Computed values

r2SCAN meta-GGA gives barium carbide(311̄) surface in C2/c (outermost layer BaC₂, subsurface BaC₂) an outward shift δz of outer Ba atoms with respect to mid-slab of -0.11 Å. r²SCAN+U+rVV10 gives N₂H₈VOF₄(100) surface in Pna2₁ (outermost layer half a layer of H, subsurface NH₂ (out of NH₂V), O, 2 F (out of HF₂), H (out of HF₂), V (out of NH₂V), H, H, half a layer of H and H) an outward shift δz of outer H atoms with respect to mid-slab of -0.19 Å. r2SCAN meta-GGA predicts that SnHf(100) surface in P2₁3 (outermost layer SnHf, subsurface SnHf) has an outward shift δz of outer Sn atoms with respect to mid-slab of 0.01 Å and an outward shift δz of outer Hf atoms with respect to mid-slab of -0.35 Å. r2SCAN meta-GGA gives Rh₂Y₅O₁₂(112̄) surface in C2/m (outermost layer O, subsurface RhO₄) an outward shift δz of outer O atoms with respect to mid-slab of 0.01 Å. r2SCAN meta-GGA gives 1:2 ordered perovskite barium magnesium tantalate(0001) surface (outermost layer half a layer of Mg, subsurface Ba) an outward shift δz of outer Mg atoms with respect to mid-slab of -0.56 Å. r2SCAN meta-GGA gives the (101) surface of Rb2Cu2TiS4 in P42/mcm (ending in S over S) an outward shift δz of outer S atoms with respect to mid-slab of -0.06 Å. r²SCAN+rVV10 predicts that BiSnK₂(100) surface in Pbcm (outermost layer K, subsurface Bi) has an outward shift δz of outer K atoms with respect to mid-slab of -0.22 Å. r2SCAN meta-GGA gives the (10-1) surface of TiTa5C3 in C2/m (ending in TiTa2 over Ta6C6) an outward shift δz of outer Ta atoms with respect to mid-slab of -0.15 Å and an outward shift δz of outer Ti atoms with respect to mid-slab of -0.12 Å.